r²SCAN+rVV10 predicts that Na4SmTm3Te8 [R-3m] has a me* in the ab plane of 0.42 m₀ and an electron mass parallel to the c-axis of 0.70 m₀.

r²SCAN+rVV10 gives Rb2Ag2ZrSe2S2 [C2] an electron effective mass along b of 0.38 m₀, an electron effective mass at 15° from the a axis of 0.39 m₀ and an electron m* at 15° relative to the a–b plane normal of 0.52 m₀.

r²SCAN+rVV10 predicts that C10H16N8O3 [I41] has a me* in the ab plane of 23 m₀ and an electron mass parallel to the c-axis of 21 m₀.

r²SCAN+rVV10 predicts that Rb2NdErTe4 [P2/m] has an electron effective mass along b of 0.40 m₀, an electron effective mass at 4° from the a axis of 0.49 m₀ and an electron m* at 4° relative to the a–b plane normal of 0.79 m₀.

r²SCAN+rVV10 predicts that CsYIn2Br6 [R3] has a me* in the ab plane of 1.3 m₀ and an electron mass parallel to the c-axis of 1.1 m₀.

r²SCAN gives BiCmV2O8 [I-4m2] a me* in the ab plane of 1.8 m₀ and an electron mass parallel to the c-axis of 1.3 m₀.

r²SCAN+U gives MgMn6O12 [Cc] an electron effective mass along b of 5.2 m₀, an electron mass in a direction 26° away from the perpendicular to the b–c plane of 12 m₀ and an effective electron mass at 7° to the [10−1] direction of 37 m₀.

r²SCAN predicts that Ba3CaLa2Cu6O13 [Cm] has an electron effective mass along a of 0.86 m₀, an electron effective mass along b of 0.97 m₀ and an electron mass parallel to the c-axis of 4.6 m₀.

r²SCAN+rVV10 gives alpha-NaOH [Cmcm] an electron mass parallel to the c-axis of 0.48 m₀, an electron effective mass along a of 0.49 m₀ and an electron effective mass along b of 0.57 m₀.

r²SCAN+U gives CrMoO4Cl [C2/m] an electron effective mass along b of 4.2 m₀, an effective mass mn* for electrons 11° away from the c axis of 9.7 m₀ and an electron mass in a direction 11° away from the perpendicular to the b–c plane of 16 m₀.

r²SCAN+U gives Li2CuFeO4 [P2/m] an electron effective mass along a of 0.92 m₀, an electron effective mass along b of 1.2 m₀ and a conduction-band effective mass normal to the (001) plane of 30 m₀.

r²SCAN+U gives CoPdPt2O6 [Cmmm] an electron mass parallel to the c-axis of 1.5 m₀, an electron effective mass along a of 2.6 m₀ and an electron effective mass along b of 4.7 m₀.

r²SCAN+rVV10 predicts that C17H18N2O3 [P-1] has an electron effective mass at 2° from the a axis of 2.9 m₀ and an effective electron mass at 9° to the [1−1−1] direction of 32 m₀.

r²SCAN predicts that LaCuMgS3 [P2_1/m] has an electron effective mass at 5° from the a axis of 0.40 m₀, an electron effective mass along b of 0.52 m₀ and an electron m* at 5° relative to the a–b plane normal of 1.4 m₀.

r²SCAN gives Ba3Ir2H12 [P-3m1] a me* in the ab plane of 1.2 m₀ and an electron mass parallel to the c-axis of 1.2 m₀.

r²SCAN+rVV10 predicts that Y2SeS2 [Immm] has an electron effective mass along a of 0.25 m₀, an electron mass parallel to the c-axis of 0.60 m₀ and an electron effective mass along b of 1.5 m₀.

r²SCAN+rVV10 gives CsCdAuS2 [Cmme] an electron effective mass along b of 0.32 m₀, an electron effective mass along a of 0.47 m₀ and an electron mass parallel to the c-axis of 0.50 m₀.

r²SCAN+U predicts that KCeO2 [R-3m] has a me* in the ab plane of 0.98 m₀ and an electron mass parallel to the c-axis of 0.71 m₀.

r²SCAN+U gives Tl2Ni2TeO6 [C2/m] an electron mass in a direction 14° away from the perpendicular to the b–c plane of 0.52 m₀, an electron effective mass along b of 0.59 m₀ and an effective mass mn* for electrons 14° away from the c axis of 0.93 m₀.

r²SCAN gives arsenopyrite-type FeAsSe an electron mass in a direction 5° away from the perpendicular to the b–c plane of 2.4 m₀, an effective mass mn* for electrons 5° away from the c axis of 2.9 m₀ and an electron effective mass along b of 3.6 m₀.

r²SCAN predicts that AgZn3(CO3)4 [C2] has an electron effective mass at 3° from the a axis of 2.5 m₀ and an electron m* at 3° relative to the a–b plane normal of 27 m₀.

r²SCAN+rVV10 predicts that Ca5GeBi2 [Pnma] has an electron effective mass along b of 0.47 m₀, an electron effective mass along a of 0.81 m₀ and an electron mass parallel to the c-axis of 1.5 m₀.

r²SCAN gives MgGaIO6 [P-31c] a me* in the ab plane of 0.44 m₀ and an electron mass parallel to the c-axis of 0.53 m₀.

r²SCAN predicts that Zr2ON2 [Cc] has an electron effective mass along b of 1.1 m₀, an effective electron mass at 10° to the [10−1] direction of 1.4 m₀ and an effective electron mass at 21° to the [101] direction of 3.1 m₀.

r²SCAN+rVV10 predicts that C11H13NO3S [P-1] has an electron effective mass at 6° from the a axis of 3.8 m₀ and an effective mass of electrons (7° from the normal to the a–c plane) of 23 m₀.

r²SCAN+rVV10 gives Rb2ThBr2Cl4 [I4/mmm] a me* in the ab plane of 20 m₀ and an electron mass parallel to the c-axis of 19 m₀.

r²SCAN+U gives Ba2Fe3F10 [P2_1/c] an electron effective mass along b of 6.8 m₀, an electron m* at 12° relative to the a–b plane normal of 8.5 m₀ and an electron effective mass at 12° from the a axis of 8.9 m₀.

r²SCAN+rVV10 predicts that CaHBr2 [C2/m] has an effective mass mn* for electrons 8° away from the c axis of 0.71 m₀, an electron effective mass along b of 1.1 m₀ and an electron mass in a direction 8° away from the perpendicular to the b–c plane of 3.2 m₀.

r²SCAN+rVV10 predicts that KCaCuCl4 [P2_1/m] has an effective mass mn* for electrons 2° away from the c axis of 0.41 m₀, an electron effective mass along b of 0.46 m₀ and an electron mass in a direction 2° away from the perpendicular to the b–c plane of 0.57 m₀.

r²SCAN predicts that Na3Np2PuS6 [C2/m] has an electron effective mass along b of 0.97 m₀, an effective electron mass at 3° to the [101] direction of 13 m₀ and an effective electron mass at 4° to the [10−1] direction of 43 m₀.

r²SCAN gives Na6Ca3P4S16 [R3m] a me* in the ab plane of 8.0 m₀ and an electron mass parallel to the c-axis of 0.78 m₀.

r²SCAN+rVV10 gives C7H9NOS [P2_1/c] an electron effective mass along a of 1.4 m₀, a conduction-band effective mass normal to the (001) plane of 7.1 m₀ and an electron effective mass along b of 11 m₀.